Computed values

ordered Ga$_{0.25}$Al$_{0.75}$P [P$\bar{4}$3m, cubic], H incorporated on the P sublattice, ordered phase of the alloy | r2SCAN with HSE06 band edges | ε(0/2+) − E$_{v}$: 1.04 eV | E$_{c}$ − ε(0/2+): 1.26 eV
non-crystalline In-Zn oxide of metal composition In:Zn = 1:2, O atom (bonded to 1 In and 3 Zn; 2.71 Å from the defect) at an O vacancy holding two H (charge 0; as two H on metals; the missing O was bonded to 1 In and 3 Zn; nearest metals Zn at 1.9 Å, Zn at 2.0 Å, In at 2.1 Å, Zn at 2.7 Å and Zn at 2.9 Å) | r2SCAN meta-GGA (remark: not checked against measurements; a learned potential made the glass; with the core hole its sign may differ) | O 1s BE shift (initial state only) vs. mean O BE of the defect-free film: 0.38 eV | O 1s BE shift (initial state only, same atom, defective minus pristine): 0.30 eV
amorphous oxide with a metal composition of In:Ga:Zn = 3:2:1, O atom (bonded to 4 In; 3.43 Å from the defect) at an O vacancy (charge 0; the missing O was bonded to 1 In, 1 Ga and 1 Zn; nearest metals In at 1.8 Å, Ga at 2.5 Å, Zn at 2.6 Å, Zn at 2.7 Å and In at 3.3 Å) | HSE06 on r2SCAN geometries (remark: such values missed their lab check; a learned potential made the glass; it may ionize in a larger cell) | ¹⁷O quadrupole coupling C_Q (eQV_zz/h): -1.88 MHz
AlN, Zr-Y pair (Zr$_{Al}$–Y$_{Al}$), charge 0, spin 1/2, about Cs symmetry, nucleus: Al with 4 N at 1.87 to 1.93 Å, 3.0 Å from the atom with the most spin | PBEsol on HSE06 geometries | ²⁷Al C$_{Q}$: -3.80 MHz | Voronoi atomic spin population ρ: 0.018 electrons